DFT results

According to PBEsol, a neutral zirconium vacancy in Au1 Zn4 Zr1 in P6/mmm, #191 (36-atom supercell) has a density of states N(E) averaged over approximately E_F ± 0.4 eV of 0.387 states/eV per atom. At the WC level, tin at the aluminum position in Al1 Ir3 V2 in P4/mmm, #123 (substitution level 1/4) shows a density of states N(E) averaged over approximately E_F ± 0.4 eV of 0.799 states/eV per atom. According to vdW-DF-cx, Nb6WIr in Amm2 has a density of states N(E) averaged over approximately E_F ± 0.4 eV of 0.708 states/eV per atom. According to HSE06, VWRhPt in Pmmm has a density of states N(E) averaged over approximately E_F ± 0.4 eV of 0.403 states/eV per atom. At the HSE06 level, a neutral Cu vacancy (site 1 of 3) in PtPd4Cu3 in Pmma (32-atom cell) shows a density of states N(E) averaged over approximately E_F ± 0.4 eV of 0.506 states/eV per atom. At the HSE06 level, tin at the niobium position in Nb1 W3 in P42/mmc, #131 (substitution level 1/8) shows a density of states N(E) averaged over approximately E_F ± 0.4 eV of 0.455 states/eV per atom. At the HSE06 level, phosphorus at the arsenic position (3-fold site) in As1 Mo1 Ni1 in P-62m, #189 (substitution level 1/9) shows a density of states N(E) averaged over approximately E_F ± 0.4 eV of 0.508 states/eV per atom. According to LDA, Ge5 S3 Se3 in Cm, #8 has a density of states N(E) averaged over approximately E_F ± 0.4 eV of 0.391 states/eV per atom. According to vdW-DF3-opt1, Ge1 Nb4 Si3 W2 in Amm2, #38 has a density of states N(E) averaged over approximately E_F ± 0.4 eV of 0.599 states/eV per atom and a mixing energy relative to Nb2WSi2 and Nb2WGe2 in the P4/mbm structure of 0.331 meV per atom. At the rev-vdW-DF2 level, nickel at the cobalt position (next to 8 Co and 4 Pd) in Co5 Pd3 in I4/mmm, #139 (dopant: Ni, 5%) shows a density of states N(E) averaged over approximately E_F ± 0.4 eV of 1.164 states/eV per atom, a near-E_F spin polarization of -69.53 % and a max. atomic spin moment m_s of 1.787 μ_B. At the PBEsol level, Ca substituting for Sr in Sr2PtNSb in P4/mmm (1 in 12) shows a density of states N(E) averaged over approximately E_F ± 0.4 eV of 0.316 states/eV per atom. At the r2SCAN+SOC level, Ti2Si3 in Fmmm shows a density of states N(E) averaged over approximately E_F ± 0.4 eV of 0.330 states/eV per atom. At the LDA level, scandium at the niobium position in Nb1 Si1 Y1 in P4/nmm, #129 (substitution level 1/8) shows a density of states N(E) averaged over approximately E_F ± 0.4 eV of 0.834 states/eV per atom. At the r²SCAN level, a neutral As-on-Te antisite in Cu3AsTe4 in I-42m (32-atom cell) shows a density of states N(E) averaged over approximately E_F ± 0.4 eV of 0.403 states/eV per atom. According to r2SCAN+D3(BJ)-ATM, tungsten at the niobium position (site 1 of 2) in N6 Nb2 Ti3 V1 in Pmm2, #25 (substitution level 1/8) has a density of states N(E) averaged over approximately E_F ± 0.4 eV of 0.428 states/eV per atom, a near-E_F spin polarization of 7.72 %, a total magnetization of the cell of 5.789 μ_B and a max. atomic spin moment m_s of 1.595 μ_B. According to HSE06, tin at the germanium position (next to 3 Ir) in Ge2 Ir1 Mg4 Pd1 in P-6m2, #187 (dopant: Sn, 25%) has a density of states N(E) averaged over approximately E_F ± 0.4 eV of 0.164 states/eV per atom. At the SG4 level, a neutral hafnium vacancy in Al2 Cu1 Hf1 in P4/mmm, #123 (32-atom supercell) shows a density of states N(E) averaged over approximately E_F ± 0.4 eV of 0.417 states/eV per atom. According to HSE06, S substituting for Cl in a sheet of RuTlOCl4 (1 in 16) has a density of states N(E) averaged over approximately E_F ± 0.4 eV of 0.231 states/eV per atom. According to r²SCAN, W substituting for Cr (8-fold site) in Mo4Cr3 in I4/mmm (1 in 15) has a density of states N(E) averaged over approximately E_F ± 0.4 eV of 0.717 states/eV per atom. At the r²SCAN level, bromine at the boron position in AlB2-type VB2 (substitution level 1/16) shows a density of states N(E) averaged over approximately E_F ± 0.4 eV of 0.457 states/eV per atom. According to HSE06, neutral tin on the arsenic site (site 1 of 2) in As3 S1 Sn4 in Cmmm, #65 (32-atom supercell) has a density of states N(E) averaged over approximately E_F ± 0.4 eV of 0.363 states/eV per atom. At the SCAN+rVV10 level, neutral niobium on the tungsten site (next to 2 Nb and 6 Ta) in Nb1 Ta2 W3 in Cmmm, #65 (36-atom supercell) shows a density of states N(E) averaged over approximately E_F ± 0.4 eV of 0.739 states/eV per atom. According to r2SCAN+rVV10, neutral interstitial nitrogen in Al4 Co2 Cu1 Ni1 in Amm2, #38 (32-atom supercell) has a density of states N(E) averaged over approximately E_F ± 0.4 eV of 0.455 states/eV per atom. At the PBEsol level, nickel at the iridium position in Ir1 Mo1 V2 in Fm-3m, #225 (substitution level 1/8) shows a density of states N(E) averaged over approximately E_F ± 0.4 eV of 1.124 states/eV per atom, a near-E_F spin polarization of 0.50 %, a total magnetization of the cell of 0.820 μ_B and a max. atomic spin moment m_s of 0.310 μ_B. According to PBEsol, Cr5Ir4 in I4/mmm has a density of states N(E) averaged over approximately E_F ± 0.4 eV of 1.240 states/eV per atom and a maximum phonon frequency at Γ (simulation cell) of 273.2 cm-1. At the r²SCAN level, B1 Mg1 in R-3m, #166 shows a density of states N(E) averaged over approximately E_F ± 0.4 eV of 0.208 states/eV per atom. According to HSE06, manganese at the platinum position in B20 PtAl (dopant: Mn, 12.5%) has a density of states N(E) averaged over approximately E_F ± 0.4 eV of 0.167 states/eV per atom, a near-E_F spin polarization of -27.52 %, a total magnetization of the cell of 4.065 μ_B and a max. atomic spin moment m_s of 4.225 μ_B. At the PBEsol level, a neutral lanthanum vacancy (site 2 of 2) in As4 La2 Sc1 Zr1 in P2/m, #10 (32-atom supercell) shows a density of states N(E) averaged over approximately E_F ± 0.4 eV of 0.249 states/eV per atom. At the r2SCAN+rVV10 level, Zr substituting for Ta in 2H-TaS2 in P63/mmc (1 in 8) (remark: doubtful: the cells may differ in a second way, such as a distortion that only some of them made, so their differences needn't come from the stated change) shows a density of states N(E) averaged over approximately E_F ± 0.4 eV of 0.525 states/eV per atom. At the v2-sregTM level, platinum at the aluminum position in MoSi2-type Au2Al (substitution level 1/9) shows a density of states N(E) averaged over approximately E_F ± 0.4 eV of 0.278 states/eV per atom. At the HISS level, manganese at the niobium position in C4 Hf2 Nb1 W1 in P-1, #2 (substitution level 1/4) shows a density of states N(E) averaged over approximately E_F ± 0.4 eV of 0.227 states/eV per atom, a near-E_F spin polarization of 1.79 %, a total magnetization of the cell of 4.081 μ_B and a max. atomic spin moment m_s of 3.881 μ_B. At the PBEsol level, lithium at the silver position in Ag1 Au4 Ga2 La1 in R-3m, #166 (substitution level 1/4) (remark: doubtful) shows a density of states N(E) averaged over approximately E_F ± 0.4 eV of 0.356 states/eV per atom.